Formula  Case  Functional  Remark  Result
amorphous oxide with a metal composition of In:Ga:Zn = 3:1:1  O atom (bonded to 2 In and 1 Ga; to 1 In and 2 Ga without the defect; 2.44 Å from the defect) at interstitial H (charge +1; as a hydroxyl; nearest metals Zn at 2.3 Å, Zn at 2.5 Å, In at 2.6 Å, In at 2.8 Å and In at 2.8 Å)  r2SCAN  not checked against measurements; a learned potential made the glass; includes a lasting rearrangement of the glass; without the cell's charged background, about 0.2 eV higher per unit of positive charge; with the core hole its sign may differ  initial-state O 1s binding-energy shift (relative to its element's mean in the defect-free film) 0.17 eV; initial-state O 1s binding-energy shift (relative to the same atom without the defect) 0.71 eV
amorphous oxide with a metal composition of In:Ga:Zn = 10:1:1  O atom (bonded to 3 In; 2.89 Å from the defect) at an O vacancy (charge +2; the missing O was bonded to 2 In and 1 Zn; nearest metals Zn at 1.9 Å, In at 2.2 Å, In at 2.3 Å, In at 3.2 Å and In at 3.5 Å)  r2SCAN  not checked against measurements; a learned potential made the glass; without the cell's charged background, about 0.2 eV higher per unit of positive charge; with the core hole its sign may differ  initial-state O 1s binding-energy shift (relative to its element's mean in the defect-free film) 0.07 eV; initial-state O 1s binding-energy shift (relative to the same atom without the defect) 0.38 eV
amorphous indium zinc oxide with an atomic In:Zn ratio of 1:3  O atom (bonded to 4 Zn; 3.17 Å from the defect) at an O vacancy holding one H (charge +1; as H on metal; the missing O was bonded to 1 In and 3 Zn; nearest metals Zn at 1.8 Å, In at 2.1 Å, Zn at 2.5 Å, Zn at 2.6 Å and Zn at 2.9 Å)  r2SCAN  not checked against measurements; a learned potential made the glass; without the cell's charged background, about 0.2 eV higher per unit of positive charge; with the core hole its sign may differ  initial-state O 1s binding-energy shift (relative to its element's mean in the defect-free film) 0.58 eV; initial-state O 1s binding-energy shift (relative to the same atom without the defect) -0.02 eV
amorphous indium zinc oxide with an atomic In:Zn ratio of 1:1  O atom (bonded to 4 In; 3.91 Å from the defect) at an O vacancy (charge +2; the missing O was bonded to 2 In and 2 Zn; nearest metals In at 2.1 Å, In at 2.2 Å, Zn at 2.4 Å, Zn at 2.7 Å and Zn at 3.3 Å)  r2SCAN  not checked against measurements; a learned potential made the glass; without the cell's charged background, about 0.2 eV higher per unit of positive charge; with the core hole its sign may differ  initial-state O 1s binding-energy shift (relative to its element's mean in the defect-free film) -0.04 eV; initial-state O 1s binding-energy shift (relative to the same atom without the defect) 0.14 eV
amorphous oxide with a metal composition of In:Ga:Zn = 2:1:3  O atom (bonded to 2 Ga and 1 Zn; to 2 Ga and 2 Zn without the defect; 2.57 Å from the defect) at an O vacancy (charge 0; the missing O was bonded to 1 In, 1 Ga and 2 Zn; nearest metals Zn at 1.6 Å, Zn at 1.6 Å, In at 2.0 Å, Ga at 2.3 Å and Zn at 3.3 Å)  r2SCAN  not checked against measurements; a learned potential made the glass; with the core hole its sign may differ  initial-state O 1s binding-energy shift (relative to its element's mean in the defect-free film) 0.56 eV; initial-state O 1s binding-energy shift (relative to the same atom without the defect) 0.32 eV
amorphous gallium zinc oxide with an atomic Ga:Zn ratio of 5:1  O atom (bonded to 1 Ga and 2 Zn; 3.05 Å from the defect) at interstitial H (charge +1; as a hydroxyl; nearest metals Ga at 2.3 Å, Ga at 2.5 Å, Zn at 2.6 Å, Ga at 2.6 Å and Zn at 3.1 Å)  r2SCAN  not checked against measurements; a learned potential made the glass; without the cell's charged background, about 0.2 eV higher per unit of positive charge; with the core hole its sign may differ  initial-state O 1s binding-energy shift (relative to its element's mean in the defect-free film) -0.25 eV; initial-state O 1s binding-energy shift (relative to the same atom without the defect) 0.31 eV
amorphous In-Ga-Zn oxide (In:Ga:Zn = 1:3:6)  O atom (bonded to 2 Ga and 1 Zn; 3.02 Å from the defect) at an O vacancy with one H 2.3 Å away (charge -1; as H on metal; the missing O was bonded to 1 Ga and 3 Zn; the metals nearest to the vacant site are Ga at 1.5 Å, Zn at 1.7 Å, Zn at 1.7 Å, Zn at 2.6 Å and In at 3.4 Å)  r2SCAN  not checked against measurements; a learned potential made the glass; metals trap two of the electrons, and in HSE06 such forms are almost never as stable as charge +1; without the cell's charged background, about 0.2 eV higher per unit of positive charge; with the core hole its sign may differ  initial-state O 1s binding-energy shift (relative to its element's mean in the defect-free film) -0.26 eV; initial-state O 1s binding-energy shift (relative to the same atom without the defect) -0.11 eV
amorphous indium gallium oxide with an atomic In:Ga ratio of 1:2  O atom (bonded to 2 In and 1 Ga; 3.99 Å from the defect) at interstitial H (charge +1; as a hydroxyl; nearest metals Ga at 2.3 Å, Ga at 2.7 Å, In at 2.7 Å, Ga at 2.8 Å and Ga at 2.9 Å)  r2SCAN  not checked against measurements; a learned potential made the glass; includes a lasting rearrangement of the glass; without the cell's charged background, about 0.2 eV higher per unit of positive charge; with the core hole its sign may differ  initial-state O 1s binding-energy shift (relative to its element's mean in the defect-free film) -0.08 eV; initial-state O 1s binding-energy shift (relative to the same atom without the defect) 0.07 eV
amorphous indium zinc oxide with an atomic In:Zn ratio of 2:1  O atom (neighbours Zn at 1.96 Å (which has 5 O), In at 2.12 Å (6 O), In at 2.17 Å (6 O), In at 2.42 Å (6 O)), defect-free quenched configuration #8  r2SCAN  not checked against measurements; a learned potential made the glass  initial-state O 1s binding-energy shift (relative to its element's mean in the defect-free film) -0.40 eV
amorphous indium gallium oxide with an atomic In:Ga ratio of 1:1  O atom (bonded to 3 In; 2.88 Å from the defect) at an O vacancy holding one H (charge -1; as H on metal; the missing O was bonded to 2 In and 2 Ga; nearest metals Ga at 2.3 Å, In at 2.3 Å, Ga at 2.5 Å, In at 2.7 Å and Ga at 2.8 Å)  r2SCAN  not checked against measurements; a learned potential made the glass; it may ionize in a larger cell; metals trap two of the electrons, and in HSE06 such forms are almost never as stable as charge +1; without the cell's charged background, about 0.2 eV higher per unit of positive charge; with the core hole its sign may differ  initial-state O 1s binding-energy shift (relative to its element's mean in the defect-free film) -0.51 eV; initial-state O 1s binding-energy shift (relative to the same atom without the defect) -0.15 eV
amorphous gallium zinc oxide with an atomic Ga:Zn ratio of 1:1  O atom (bonded to 2 Ga and 1 Zn; to 2 Ga and 2 Zn without the defect; 3.25 Å from the defect) at an O vacancy (charge 0; the missing O was bonded to 4 Zn; nearest metals Zn at 1.8 Å, Zn at 1.8 Å, Zn at 1.9 Å, Zn at 3.0 Å and Ga at 3.3 Å)  r2SCAN  not checked against measurements; a learned potential made the glass; with the core hole its sign may differ  initial-state O 1s binding-energy shift (relative to its element's mean in the defect-free film) -0.47 eV; initial-state O 1s binding-energy shift (relative to the same atom without the defect) -0.36 eV
In2O3 with an amorphous structure  O atom (bonded to 3 In; 3.85 Å from the defect) at an O vacancy (charge 0; the missing O was bonded to 3 In; nearest metals In at 1.9 Å, In at 2.0 Å, In at 2.3 Å, In at 2.5 Å and In at 3.4 Å)  r2SCAN  not checked against measurements; a learned potential made the glass; it may ionize in a larger cell; includes a lasting rearrangement of the glass; with the core hole its sign may differ  initial-state O 1s binding-energy shift (relative to its element's mean in the defect-free film) 0.12 eV; initial-state O 1s binding-energy shift (relative to the same atom without the defect) 0.15 eV
amorphous indium gallium oxide with an atomic In:Ga ratio of 1:5  O atom (bonded to 3 Ga; 3.26 Å from the defect) at an O vacancy holding one H (charge +1; as H on metal; the missing O was bonded to 1 In and 2 Ga; nearest metals Ga at 2.0 Å, In at 2.1 Å, Ga at 3.0 Å, Ga at 3.1 Å and Ga at 3.6 Å)  r2SCAN  not checked against measurements; a learned potential made the glass; without the cell's charged background, about 0.2 eV higher per unit of positive charge; with the core hole its sign may differ  initial-state O 1s binding-energy shift (relative to its element's mean in the defect-free film) 0.04 eV; initial-state O 1s binding-energy shift (relative to the same atom without the defect) -0.01 eV
amorphous oxide with a metal composition of In:Ga:Zn = 3:1:2  O atom (bonded to 3 In; 2.83 Å from the defect) at interstitial H (charge -1; as a hydroxyl; nearest metals Ga at 2.6 Å, In at 2.7 Å, In at 2.7 Å, Zn at 2.8 Å and Zn at 2.8 Å)  r2SCAN  not checked against measurements; a learned potential made the glass; metals trap two of the electrons, and in HSE06 such forms are almost never as stable as charge +1; includes a lasting rearrangement of the glass; without the cell's charged background, about 0.2 eV higher per unit of positive charge; with the core hole its sign may differ  initial-state O 1s binding-energy shift (relative to its element's mean in the defect-free film) -0.20 eV; initial-state O 1s binding-energy shift (relative to the same atom without the defect) -0.20 eV
amorphous oxide with a metal composition of In:Ga:Zn = 4:1:1  O atom (bonded to 1 In and 2 Zn; 3.13 Å from the defect) at an O vacancy holding one H (charge -1; as H on metal; the missing O was bonded to 2 In, 1 Ga and 1 Zn; nearest metals In at 1.7 Å, Ga at 1.8 Å, Zn at 2.3 Å, In at 2.5 Å and Zn at 3.8 Å)  r2SCAN  not checked against measurements; a learned potential made the glass; metals trap two of the electrons, and in HSE06 such forms are almost never as stable as charge +1; without the cell's charged background, about 0.2 eV higher per unit of positive charge; with the core hole its sign may differ  initial-state O 1s binding-energy shift (relative to its element's mean in the defect-free film) -0.55 eV; initial-state O 1s binding-energy shift (relative to the same atom without the defect) 0.09 eV
amorphous oxide with a metal composition of In:Ga:Zn = 1:1:4  O atom (bonded to 1 In, 2 Ga and 1 Zn; to 1 In and 2 Ga without the defect; 2.63 Å from the defect) at interstitial H (charge +1; as a hydroxyl; nearest metals Zn at 2.4 Å, Ga at 2.4 Å, Zn at 2.6 Å, In at 2.7 Å and Ga at 2.8 Å)  r2SCAN  not checked against measurements; a learned potential made the glass; includes a lasting rearrangement of the glass; without the cell's charged background, about 0.2 eV higher per unit of positive charge; with the core hole its sign may differ  initial-state O 1s binding-energy shift (relative to its element's mean in the defect-free film) 0.14 eV; initial-state O 1s binding-energy shift (relative to the same atom without the defect) 0.14 eV
amorphous oxide with a metal composition of In:Ga:Zn = 1:4:1  O atom (bonded to 1 In, 2 Ga and 1 Zn; 3.31 Å from the defect) at an O vacancy (charge 0; the missing O was bonded to 1 In, 1 Ga and 1 Zn; nearest metals Ga at 1.5 Å, In at 1.8 Å, Zn at 2.5 Å, Ga at 3.3 Å and Ga at 3.5 Å)  r2SCAN  not checked against measurements; a learned potential made the glass; with the core hole its sign may differ  initial-state O 1s binding-energy shift (relative to its element's mean in the defect-free film) 0.65 eV; initial-state O 1s binding-energy shift (relative to the same atom without the defect) 0.13 eV
amorphous gallium zinc oxide with an atomic Ga:Zn ratio of 1:2  O atom (bonded to 4 Zn; 3.89 Å from the defect) at an O vacancy holding one H (charge -1; as H on metal; the missing O was bonded to 1 Ga and 3 Zn; nearest metals Zn at 1.8 Å, Zn at 1.9 Å, Zn at 1.9 Å, Ga at 2.3 Å and Zn at 3.2 Å)  r2SCAN  not checked against measurements; a learned potential made the glass; metals trap two of the electrons, and in HSE06 such forms are almost never as stable as charge +1; without the cell's charged background, about 0.2 eV higher per unit of positive charge; with the core hole its sign may differ  initial-state O 1s binding-energy shift (relative to its element's mean in the defect-free film) -0.38 eV; initial-state O 1s binding-energy shift (relative to the same atom without the defect) -0.25 eV
amorphous indium zinc oxide with an atomic In:Zn ratio of 1:2  O atom (bonded to 2 In and 2 Zn; 2.87 Å from the defect) at an O vacancy holding two H (charge +2; as one H on metal and a hydroxyl; the missing O was bonded to 2 In and 2 Zn; nearest metals In at 2.1 Å, Zn at 2.1 Å, Zn at 2.4 Å, In at 2.8 Å and Zn at 3.0 Å)  r2SCAN  not checked against measurements; a learned potential made the glass; without the cell's charged background, about 0.2 eV higher per unit of positive charge; with the core hole its sign may differ  initial-state O 1s binding-energy shift (relative to its element's mean in the defect-free film) -0.05 eV; initial-state O 1s binding-energy shift (relative to the same atom without the defect) 0.20 eV
amorphous In-Ga-Zn oxide (In:Ga:Zn = 2:3:1)  O atom (bonded to 2 Ga and 1 Zn; to 3 Ga without the defect; 2.54 Å from the defect) at an O vacancy (charge 0; the missing O was bonded to 2 In, 1 Ga and 1 Zn; nearest metals Zn at 1.4 Å, In at 1.8 Å, In at 2.3 Å, Ga at 2.7 Å and Ga at 3.8 Å)  r2SCAN  not checked against measurements; a learned potential made the glass; with the core hole its sign may differ  initial-state O 1s binding-energy shift (relative to its element's mean in the defect-free film) 0.31 eV; initial-state O 1s binding-energy shift (relative to the same atom without the defect) 0.10 eV
amorphous oxide with a metal composition of In:Ga:Zn = 3:2:1  O atom (bonded to 2 In and 2 Ga; 3.94 Å from the defect) at an O vacancy (charge +2; the missing O was bonded to 1 In and 2 Ga; nearest metals In at 1.9 Å, Ga at 2.2 Å, Ga at 2.7 Å, Ga at 3.4 Å and Ga at 3.5 Å)  r2SCAN  not checked against measurements; a learned potential made the glass; includes a lasting rearrangement of the glass; without the cell's charged background, about 0.2 eV higher per unit of positive charge; with the core hole its sign may differ  initial-state O 1s binding-energy shift (relative to its element's mean in the defect-free film) 0.59 eV; initial-state O 1s binding-energy shift (relative to the same atom without the defect) 0.23 eV
amorphous indium gallium oxide with an atomic In:Ga ratio of 2:1  O atom (bonded to 2 In and 2 Ga; 3.95 Å from the defect) at an O vacancy (charge 0; the missing O was bonded to 1 In and 2 Ga; nearest metals Ga at 1.5 Å, In at 2.1 Å, Ga at 2.1 Å, In at 3.0 Å and In at 3.5 Å)  r2SCAN  not checked against measurements; a learned potential made the glass; with the core hole its sign may differ  initial-state O 1s binding-energy shift (relative to its element's mean in the defect-free film) 0.09 eV; initial-state O 1s binding-energy shift (relative to the same atom without the defect) 0.05 eV
amorphous gallium zinc oxide with an atomic Ga:Zn ratio of 1:5  O atom (bonded to 4 Zn; 3.06 Å from the defect) at an O vacancy holding one H (charge -1; as H on metal; the missing O was bonded to 4 Zn; nearest metals Zn at 1.6 Å, Zn at 1.8 Å, Zn at 1.8 Å, Zn at 2.5 Å and Zn at 3.4 Å)  r2SCAN  not checked against measurements; a learned potential made the glass; metals trap two of the electrons, and in HSE06 such forms are almost never as stable as charge +1; without the cell's charged background, about 0.2 eV higher per unit of positive charge; with the core hole its sign may differ  initial-state O 1s binding-energy shift (relative to its element's mean in the defect-free film) 0.24 eV; initial-state O 1s binding-energy shift (relative to the same atom without the defect) -0.03 eV
InGaZnO4 quenched into the amorphous state at 270 K ps⁻¹  O atom (bonded to 2 In, 1 Ga and 1 Zn; 3.76 Å from the defect) at an O vacancy with one H 2.1 Å away (charge -1; as H on metal; the missing O was bonded to 1 Ga and 3 Zn; the metals nearest to the vacant site are Ga at 1.7 Å, Zn at 1.8 Å, Zn at 2.0 Å, Zn at 2.6 Å and Zn at 2.7 Å)  r2SCAN  not checked against measurements; a learned potential made the glass; it may ionize in a larger cell; metals trap two of the electrons, and in HSE06 such forms are almost never as stable as charge +1; includes a lasting rearrangement of the glass; without the cell's charged background, about 0.2 eV higher per unit of positive charge; with the core hole its sign may differ  initial-state O 1s binding-energy shift (relative to its element's mean in the defect-free film) -0.28 eV; initial-state O 1s binding-energy shift (relative to the same atom without the defect) -0.11 eV